DFT results

r2SCAN ΔSCF on r2SCAN+rVV10 geometries gives an F atom (no bond to the surface; accepting an H bond from O) of reacted NF3 (split into FNO (with O from the slab, with no bond to the surface) and 2 × F (on Hf)) on hydroxylated monoclinic (-111) HfO2 with surface densities of 2.3 × 10¹⁴ cm⁻² terminal OH, 2.3 × 10¹⁴ cm⁻² bridging OH and 2.3 × 10¹⁴ cm⁻² H2O (coverage 0.76 per nm²) (remark: not checked against measurements; other products may be lower) an initial-state contribution to the F 1s core-level shift relative to F bonded to N in gas-phase NF3 of -3.48 eV.
r2SCAN ΔSCF on r2SCAN+rVV10 geometries predicts that an F atom (bonded to 3 La of the surface; F-surface La 2.38 to 2.55 Å) of reacted NF3 (split into NO (with O from the slab, on La and O) and 3 × F (on La)) on bare hexagonal La2O3(0001) surface (coverage 0.83 per nm²) (remark: not checked against measurements; other products may be lower) has an initial-state contribution to the F 1s core-level shift relative to F bonded to N in gas-phase NF3 of -3.69 eV.